Calculations on a Ga atom (bonded to 4 O; 3.05 Å from the defect) at an O vacancy (charge +2; the missing O was bonded to 3 Ga; nearest metals Ga at 2.3 Å, Ga at 2.3 Å, Ga at 2.9 Å, Zn at 3.0 Å and Ga at 3.0 Å) in a-In–Ga–Zn–O with cation ratio In:Ga:Zn = 1:4:1 with DFT (r2SCAN) (remark: such values missed their lab check; a learned potential made the glass; includes a lasting rearrangement of the glass) yield a nuclear quadrupole coupling constant C_Q of ⁷¹Ga of -16.8 MHz and an electric-field-gradient (EFG) asymmetry η of 0.34. Calculations on a Ga atom (bonded to 4 O; 3.50 Å from the defect) at an O vacancy (charge 0; the missing O was bonded to 1 Ga and 2 Zn; nearest metals Ga at 1.4 Å, Zn at 1.5 Å, Zn at 1.8 Å, Ga at 3.3 Å and Ga at 3.4 Å) in amorphous Ga-Zn-O with Ga:Zn = 1:1 with HSE06 on r2SCAN geometries (remark: such values missed their lab check; a learned potential made the glass) yield a nuclear quadrupole coupling constant C_Q of ⁷¹Ga of 26.9 MHz. Calculations on a Ga atom (bonded to 4 O; 3.63 Å from the defect) at an O vacancy holding one H (charge -1; as H on metal; the missing O was bonded to 3 Ga; nearest metals Ga at 1.5 Å, Ga at 1.8 Å, Ga at 2.2 Å, Ga at 3.3 Å and Ga at 3.4 Å) in amorphous Ga2O3 with DFT (r2SCAN) (remark: such values missed their lab check; a learned potential made the glass; metals trap two of the electrons) yield a nuclear quadrupole coupling constant C_Q of ⁷¹Ga of -16.6 MHz and an electric-field-gradient (EFG) asymmetry η of 0.80. Calculations on a Ga atom (bonded to 4 O; 2.92 Å from the defect) at an O vacancy holding one H (charge -1; as H on metal; the missing O was bonded to 2 In and 2 Ga; nearest metals In at 1.9 Å, Ga at 1.9 Å, Ga at 2.1 Å, In at 2.6 Å and Ga at 3.5 Å) in amorphous In-Ga-O with In:Ga = 2:1 with LAK on r2SCAN geometries (remark: such values missed their lab check; a learned potential made the glass; metals trap two of the electrons, and in HSE06 such forms are almost never as stable as charge +1) yield a nuclear quadrupole coupling constant C_Q of ⁷¹Ga of 21.3 MHz. Calculations on a Ga atom (bonded to 4 O; 2.37 Å from the defect) at interstitial H (charge -1; as a hydroxyl; nearest metals Ga at 2.4 Å, In at 2.6 Å, Ga at 2.7 Å, Ga at 2.9 Å and Ga at 2.9 Å) in amorphous In-Ga oxide (In:Ga = 1:5) with HSE06 on r2SCAN geometries (remark: such values missed their lab check; a learned potential made the glass; metals trap two of the electrons, and in HSE06 such forms are almost never as stable as charge +1) yield a nuclear quadrupole coupling constant C_Q of ⁷¹Ga of 14.4 MHz. Calculations on a Ga atom (bonded to 5 O at 1.87 to 2.07 Å) in amorphous Ga-Zn-O with Ga:Zn = 5:1 (quenched sample no. 5, free of defects) with HSE06 on r2SCAN geometries (remark: such values missed their lab check; a learned potential made the glass) yield a nuclear quadrupole coupling constant C_Q of ⁷¹Ga of -11.9 MHz. Calculations on a Ga atom (bonded to 4 O; 3.77 Å from the defect) at an O vacancy (charge +2; the missing O was bonded to 2 Ga and 1 Zn; nearest metals Zn at 1.9 Å, Ga at 2.5 Å, Ga at 2.8 Å, Ga at 2.8 Å and Ga at 3.2 Å) in amorphous Ga-Zn-O with Ga:Zn = 2:1 with LAK on r2SCAN geometries (remark: such values missed their lab check; a learned potential made the glass) yield a nuclear quadrupole coupling constant C_Q of ⁷¹Ga of 11.2 MHz. With DFT (r2SCAN), we obtain for a Ga atom (bonded to 6 O; 3.81 Å from the defect) at an O vacancy (charge +2; the missing O was bonded to 2 Ga; nearest metals Ga at 1.9 Å, Ga at 2.7 Å, Ga at 2.8 Å, In at 2.8 Å and Ga at 3.1 Å) in amorphous In-Ga oxide (In:Ga = 1:2) (remark: such values missed their lab check; a learned potential made the glass) a nuclear quadrupole coupling constant C_Q of ⁷¹Ga of -29.0 MHz and an electric-field-gradient (EFG) asymmetry η of 0.34. With DFT (r2SCAN), we obtain for a Ga atom (bonded to 4 O; 2.47 Å from the defect) at an O vacancy holding two H (charge +2; as one H on metal and a hydroxyl; the missing O was bonded to 1 In and 2 Ga; nearest metals Ga at 1.8 Å, In at 2.2 Å, Ga at 2.5 Å, Ga at 3.4 Å and Ga at 3.8 Å) in amorphous In-Ga-Zn oxide (In:Ga:Zn = 2:3:1) (remark: such values missed their lab check; a learned potential made the glass) a nuclear quadrupole coupling constant C_Q of ⁷¹Ga of 24.6 MHz and an electric-field-gradient (EFG) asymmetry η of 0.43. With DFT (r2SCAN), we obtain for a Ga atom (bonded to 4 O; 3.62 Å from the defect) at an O vacancy with one H 4.0 Å away (charge -1; as H on metal; the missing O was bonded to 2 In and 1 Ga; the metals nearest to the vacant site are Zn at 1.7 Å, In at 2.0 Å, In at 2.5 Å, Zn at 3.0 Å and Ga at 3.5 Å) in amorphous InGaZnO4 (cooled at 270 K/ps) (remark: such values missed their lab check; a learned potential made the glass; it may ionize in a larger cell; metals trap two of the electrons, and in HSE06 such forms are almost never as stable as charge +1; the sign means little, as η is near 1) a nuclear quadrupole coupling constant C_Q of ⁷¹Ga of -17.4 MHz and an electric-field-gradient (EFG) asymmetry η of 0.94. Calculations on a Ga atom (bonded to 4 O; 3.96 Å from the defect) at interstitial H (charge -1; as a hydroxyl; nearest metals Zn at 2.3 Å, Zn at 2.4 Å, Zn at 2.6 Å, Ga at 2.8 Å and Ga at 3.5 Å) in amorphous In-Ga-Zn oxide (In:Ga:Zn = 1:2:1) with DFT (r2SCAN) (remark: such values missed their lab check; a learned potential made the glass; metals trap two of the electrons, and in HSE06 such forms are almost never as stable as charge +1; includes a lasting rearrangement of the glass) yield a nuclear quadrupole coupling constant C_Q of ⁷¹Ga of 24.0 MHz and an electric-field-gradient (EFG) asymmetry η of 0.63.